Calculated properties

Within HSE06-D3(BJ)//r²SCAN+rVV10 with a ωB97M-V cluster correction, the reaction H* + Br* → HBr(g) (recombinative desorption) at the two atoms of one dimer (Ge-H and Sn-Br) on otherwise H-passivated Ge(001)-2×1 surface (cell cross-section 2.56 nm² parallel to the surface) (remark: not checked against measurements) is found to have a reaction energy (to the separated products) of 2.24 eV, a reaction energy (to the adsorbed products, before desorption) of 1.86 eV and a desorption energy of the gaseous product of 0.38 eV.
Within optB88-vdW//rev-vdW-DF2, HCO on Al/Cu-terminated η2-CuAl(001) (axis setting b < c < a) (remark: the same calculation in rev-vdW-DF2 missed its lab check) is found to have a formation energy (against CH4(g), H2O(g) and H2(g)) of 0.87 eV.